compound & system & method & remark & initial-state O 1s core-level shift (CLS) from the mean O binding energy in the defect-free film [eV] \\
\hline
amorphous InGaO_x (In/Ga = 1/5) & O atom (neighbours Ga at 1.88 Å (which has 5 O), Ga at 1.88 Å (5 O), Ga at 1.97 Å (5 O)), sample 4, generated by quenching, no defect introduced & r2SCAN & not checked against measurements; a learned potential made the glass & -0.23 \\